Calculated properties

β-trisilicon tetranitride, V_{N} defect, charge +2, spin 1/2, on the N site with 3 Si at a mean 1.73 Å, about Cs symmetry, nucleus: Si with 3 N at 1.68 Å, with the most spin by DD-PBE0 on HSE06 geometries (remark: this charge is never the stable one) → site spin magnetisation (Voronoi-cell integration) 0.213 electrons
monoclinic InGaZnO₄ (indium gallium zinc oxide) in No. 10, N_{O}–V_{O} pair, Ga and Zn ordered in rows, charge 0, spin 1/2, on the O site with 2 Ga and 2 Zn at a mean 1.99 Å and the O site with 2 Ga and 2 Zn at a mean 2.03 Å, about C1 symmetry, nucleus: In with 6 O at 2.14 to 2.22 Å, 3.6 Å from the atom with the most spin by DD-PBE0 on HSE06 geometries (remark: this charge is never the stable one) → site spin magnetisation (Voronoi-cell integration) 0.004 electrons
diamond cubic Si in Fd-3m, Mg on Si's site, charge +1, spin 3/2, about Td symmetry, nucleus: Si with 3 Si at 2.33 Å and 1 Mg at 2.59 Å, 2.59 Å from the atom with the most spin, mean of 4 alike by PBEsol on HSE06 geometries (remark: a mean over unlike nuclei or directions) → site spin magnetisation (Voronoi-cell integration) 0.230 electrons
alpha-quartz SiO2 in P3221, B on Si's site next to interstitial F, charge -1, spin 1/2, about C1 symmetry, nucleus: Si with 5 O at 1.64 to 1.84 Å, 1.84 Å from the atom with the most spin by PBEsol on HSE06 geometries → site spin magnetisation (Voronoi-cell integration) -0.006 electrons
zinc-blende InP in F-43m, interstitial P, charge +2, spin 1/2, about C3v symmetry, nucleus: In with 4 P at 2.53 to 2.75 Å, 5.04 Å from the atom with the most spin, mean of 3 alike by PBEsol on HSE06 geometries (remark: this charge is never the stable one) → site spin magnetisation (Voronoi-cell integration) 0.006 electrons
4H-carborundum, Cl_{C}–V_{Si} pair, 4H polytype, charge +2, spin 3/2, on the hexagonal site of Si and the quasi-cubic site of C, about Cs symmetry, nucleus: Si with 4 C at 1.84 to 1.89 Å, 1.84 Å from the atom with the most spin, mean of 4 alike by HSE06 hybrid DFT (remark: a state with opposed spins is lower; the ground state is unsure) → site spin magnetisation (Voronoi-cell integration) 0.010 electrons, local s-channel spin population (PAW-sphere projection) -0.004 electrons, p-orbital spin population in the atom's PAW sphere -0.008 electrons, Nd↑ − Nd↓ in the atom's PAW sphere 0.011 electrons
zinc-blende GaP in F-43m, vacancy of Ga next to a vacancy of P, charge -1, spin 1/2, about Cs symmetry, nucleus: P with 4 Ga at 2.33 to 2.38 Å, 2.33 Å from the atom with the most spin, mean of 2 alike by DD-PBE0 on HSE06 geometries (remark: this charge is never the stable one) → site spin magnetisation (Voronoi-cell integration) 0.031 electrons
anatase TiO2 in I41/amd, Fe on Ti's site, charge +1, spin 3/2, about D2d symmetry, nucleus: Ti with 6 O at 1.91 to 2.01 Å, 3.8 Å from the atom with the most spin, mean of 4 alike by HSE06 hybrid DFT (remark: a lower, rearranged state exists) → site spin magnetisation (Voronoi-cell integration) 0.003 electrons, Nd↑ − Nd↓ in the atom's PAW sphere 0.003 electrons
zinc-blende Si₀.₅Ge₀.₅, P_{Ge}–V_{Si} pair, an ordered alloy, charge 0, spin 1/2, about Cs symmetry, nucleus: Si with 4 Ge at 2.39 to 2.41 Å, 2.4 Å from the atom with the most spin, mean of 2 alike by PBEsol on HSE06 geometries → site spin magnetisation (Voronoi-cell integration) 0.042 electrons
cubic C (carbon) in No. 227, Cᵢ defect, charge -1, spin 1/2, about C2v symmetry, nucleus: C with 4 C at 1.41 to 1.58 Å, 1.41 Å from the atom with the most spin, mean of 2 alike by r2SCAN on HSE06 geometries → site spin magnetisation (Voronoi-cell integration) -0.007 electrons
m-zirconium(IV) oxide, N_{O}–Hᵢ pair, charge +1, spin 1/2, on the O site with 3 Zr at a mean 2.09 Å, about C1 symmetry, nucleus: Zr with 6 O at 2.10 to 2.22 Å, 1 N at 2.22 Å and 1 H at 2.38 Å, 2.22 Å from the atom with the most spin by HSE06 hybrid DFT (remark: this charge is never the stable one) → site spin magnetisation (Voronoi-cell integration) -0.003 electrons, local s-channel spin population (PAW-sphere projection) -0.002 electrons, Nd↑ − Nd↓ in the atom's PAW sphere -0.005 electrons
ferroelectric orthorhombic hafnium(IV) oxide, V_{O} defect, charge +1, spin 1/2, on the O site with 3 Hf at a mean 2.10 Å, about C1 symmetry, nucleus: Hf with 6 O at 2.10 to 2.20 Å, with the most spin by PBEsol on HSE06 geometries (remark: the electron may be partly the host's own) → site spin magnetisation (Voronoi-cell integration) 0.238 electrons
bixbyite yttrium sesquioxide, N_{O} defect, charge 0, spin 1/2, about C1 symmetry, nucleus: Y with 5 O at 2.26 to 2.32 Å and 1 N at 2.29 Å, 2.29 Å from the atom with the most spin by DD-PBE0 on HSE06 geometries → site spin magnetisation (Voronoi-cell integration) -0.006 electrons
HfZrO4 in Pc, C on O's site, polar orthorhombic phase, Hf and Zr in alternate (001) planes, charge +3, spin 1/2, on the O site with 2 Hf and 2 Zr at a mean 2.19 Å, about C1 symmetry, nucleus: Hf with 7 O at 2.04 to 2.27 Å, 4.8 Å from the atom with the most spin by DD-PBE0 on HSE06 geometries → site spin magnetisation (Voronoi-cell integration) 0.004 electrons
beta-gallium sesquioxide in No. 12, Fe_{Ga} defect, charge +1, spin 2, on the Ga site with 6 O at a mean 2.00 Å, about C1 symmetry, nucleus: Fe with 6 O at 1.84 to 2.16 Å, part of the defect and with the most spin by DD-PBE0 on HSE06 geometries (remark: the ground state is unsure) → site spin magnetisation (Voronoi-cell integration) 3.662 electrons
wurtzite aluminium nitride, Cᵢ defect, charge +3, spin 1/2, about C3v symmetry, nucleus: Al with 4 N at 1.81 to 1.94 Å and 1 C at 2.24 Å, 2.24 Å from the atom with the most spin, mean of 3 alike by DD-PBE0 on HSE06 geometries (remark: this charge is never the stable one; a lower, rearranged state exists) → site spin magnetisation (Voronoi-cell integration) 0.006 electrons